We ran DFT-r2SCAN on AuCrSnSe3 (space group No. 63) and found that its shear modulus is 24.1 GPa, its Young's modulus is 62.8 GPa, its Poisson ratio is 0.30, its density is 7.21 g/cm³, its hydrostatic bulk modulus is 46.2 GPa and its universal anisotropy index is 1.4.
We ran DFT-r2SCAN on LaVON (space group No. 129) and found that its shear modulus is 41.4 GPa, its Young's modulus is 112 GPa, its Poisson ratio is 0.36, its density is 5.52 g/cm³, its hydrostatic bulk modulus is 129 GPa and its universal anisotropy index is 3.3.
We ran DFT-r2SCAN on Y2MnIr3P4 (space group P-4m2) and found that its shear modulus is 54.9 GPa, its Young's modulus is 148 GPa, its Poisson ratio is 0.35, its density is 9.54 g/cm³, its hydrostatic bulk modulus is 162 GPa and its universal anisotropy index is 0.16.
When ZrCuSn (space group No. 186) is calculated with DFT-r2SCAN, the shear modulus is 67.0 GPa, the Young's modulus is 167 GPa, the Poisson ratio is 0.25, the density is 8.06 g/cm³, the hydrostatic bulk modulus is 110 GPa and the universal anisotropy index is 0.14.
We ran DFT-r2SCAN on tetragonal scheelite BiVO4 (space group I41/a) and found that its shear modulus is 46.9 GPa, its Young's modulus is 127 GPa, its Poisson ratio is 0.35, its density is 7.06 g/cm³, its hydrostatic bulk modulus is 138 GPa and its universal anisotropy index is 0.71. Experimentally, BiVO4 (C2/c) has a bulk modulus of 150 GPa. Experimentally, BiVO4 (pucherite, Pbcn) has a density of 6.63 g/cm³ (calculated from unit cell, X-ray).
When Y12Co6Pd (space group No. 204) is calculated with DFT-r2SCAN, the shear modulus is 19.7 GPa, the Young's modulus is 52.6 GPa, the Poisson ratio is 0.33, the density is 5.68 g/cm³, the hydrostatic bulk modulus is 52.2 GPa and the universal anisotropy index is 0.55.
We ran DFT-r2SCAN on CaPd3S4 (space group No. 223) and found that its shear modulus is 34.4 GPa, its Young's modulus is 93.2 GPa, its Poisson ratio is 0.35, its density is 5.48 g/cm³, its hydrostatic bulk modulus is 106 GPa and its universal anisotropy index is 0.35.
When C22H34CoN2O20Zn (space group No. 2) is calculated with r2SCAN+U+rVV10, the shear modulus is 12.0 GPa, the Young's modulus is 31.7 GPa, the Poisson ratio is 0.32, the density is 1.84 g/cm³, the hydrostatic bulk modulus is 21.2 GPa and the universal anisotropy index is 4.2.
When MnPd6Zn5 (space group Cmmm) is calculated with DFT-r2SCAN, the shear modulus is 59.8 GPa, the Young's modulus is 159 GPa, the Poisson ratio is 0.33, the density is 10 g/cm³, the hydrostatic bulk modulus is 156 GPa and the universal anisotropy index is 1.2.
We ran DFT-r2SCAN on ScRe2O6 (space group No. 14) and found that its shear modulus is 121 GPa, its Young's modulus is 312 GPa, its Poisson ratio is 0.29, its density is 8.51 g/cm³, its hydrostatic bulk modulus is 249 GPa and its universal anisotropy index is 2.0.
We ran DFT-r2SCAN on CoCr2Se4 (space group C2/m) and found that its shear modulus is 41.6 GPa, its Young's modulus is 103 GPa, its Poisson ratio is 0.24, its density is 5.98 g/cm³, its hydrostatic bulk modulus is 66.8 GPa and its universal anisotropy index is 0.56.
We ran DFT-r2SCAN on ZrIrSi (space group No. 189) and found that its shear modulus is 118 GPa, its Young's modulus is 300 GPa, its Poisson ratio is 0.27, its density is 10.8 g/cm³, its hydrostatic bulk modulus is 221 GPa and its universal anisotropy index is 0.02.